Computed values

Cs2EuCl5 (space group Pnma) was studied in r2SCAN+rVV10, where its average Bader volume of Cs equals 38.6 Å³, its average Bader volume of Eu equals 16.8 Å³ and its average Bader volume of Cl equals 34.3 Å³.
Mo2RhIr5 intermetallic (space group #38) was studied in r2SCAN meta-GGA, where its average Bader volume of Mo equals 11.7 Å³, its average Bader volume of Rh equals 13.7 Å³ and its average Bader volume of Ir equals 15.5 Å³.
LaCoIn intermetallic (space group #12) was studied in r2SCAN meta-GGA, where its average Bader volume of La equals 23.8 Å³, its average Bader volume of Co equals 17.5 Å³ and its average Bader volume of In equals 26.5 Å³.
Within r2SCAN+U, LaTi4(PO4)6 (space group #1) is found to have an average Bader volume of La of 19.7 Å³, an average Bader volume of Ti of 7.1 Å³, an average Bader volume of P of 2.7 Å³ and an average Bader volume of O of 15.5 Å³.